Computed values

r2SCAN predicts that TlInN (P-3m1) (no spin) has a density of 8.31 g/cm³, a cohesive energy of 2.88 eV/atom and a states at Fermi level of 0.334 per eV per atom. HSE06+D3 gives rhombohedral K₂BaBi₂ intermetallic (R3̄m) a density of 5.72 g/cm³ and an energy above competing phases of 57 meV/atom.